{"formula": "K2Ca3Si3O10", "sg": "C2/c", "xc": "r²SCAN", "elastic constant (C11) [GPa]": 194, "elastic constant (C12) [GPa]": 58.7, "elastic constant (C13) [GPa]": 49.0, "elastic constant (C22) [GPa]": 130, "elastic constant (C23) [GPa]": 40.1, "elastic constant (C33) [GPa]": 154}
{"formula": "NaMnSn2Cl8", "sg": "P2/m", "case": "119Sn Mössbauer spectrum", "xc": "r2SCAN+rVV10", "isomer shift against CaSnO3 or SnO2 (Sn) [mm/s]": 3.75, "quadrupole splitting (Sn) [mm/s]": -0.31, "field gradient Vzz (Sn) [×10²¹ V/m²]": 3.40, "field gradient's asymmetry (Sn)": 0.72}
{"formula": "GaCu6Y12", "sg": "Im-3", "xc": "r²SCAN", "field gradient Vzz (Y) [×10²¹ V/m²]": -3.79, "field gradient's asymmetry (Y)": 0.18, "field gradient Vzz (Cu) [×10²¹ V/m²]": 7.25, "field gradient's asymmetry (Cu)": 0.87, "quadrupole coupling size (Cu) [MHz]": 38.6, "highest NQR line (Cu) [MHz]": 21.6}
{"formula": "Ce6CrSi2S14", "sg": "P1", "xc": "r²SCAN", "electron mass (at 14° from the normal to the bc plane) [m_e]": 8.2, "electron mass (at 11° from [11−1]) [m_e]": 18, "electron mass (at 19° from the normal to the ac plane) [m_e]": 29}
{"formula": "C5H2F2N2O3", "sg": "P2_1/c", "xc": "r2SCAN+rVV10 shifted to the HSE06 gap", "refractive index at 589 nm (at 9° from c)": 1.74, "refractive index at 589 nm (nearly perpendicular to the bc plane)": 2.13, "refractive index at 589 nm (along b)": 2.19}
{"formula": "C12H12BrNO5", "sg": "P21", "xc": "r2SCAN+rVV10", "field gradient Vzz (N) [×10²¹ V/m²]": -2.49, "field gradient's asymmetry (N)": 0.19, "quadrupole coupling size (N) [MHz]": 1.23, "highest NQR line (N) [MHz]": 0.983, "field gradient Vzz (Br) [×10²¹ V/m²]": 74.2, "field gradient's asymmetry (Br)": 0.15}
{"formula": "Pt5Nb4Mg", "sg": "P4/mmm", "xc": "r²SCAN", "formation energy [eV/atom]": -0.74}
{"formula": "Cu4Dy4Rb2S9", "sg": "C2/m", "xc": "HSE", "remark": "4f levels left out", "theoretical least direct gap [eV]": 2.01}